PPt5Sn (P4/mmm) | GAM | enthalpy of formation -0.5 eV/atom
BaNa2Se4Si (I-42m) | PBEsol+D3 | cell volume per atom 27 Å^3/atom